| Formula | Space group | System | Functional | Mean distance from H to 2 Si neighbours (for the defect's H, 90-site cell, one k-point) [Å] | Mean distance from O to 2 Si neighbours (for the defect's O, 90-site cell, one k-point) [Å] |
|---|---|---|---|---|---|
| 3C-SiC | F-43m | O on C's site next to interstitial H, 3C polytype, charge +1, C2v symmetry | HSE06 at r2SCAN's lattice | 1.617 | 1.703 |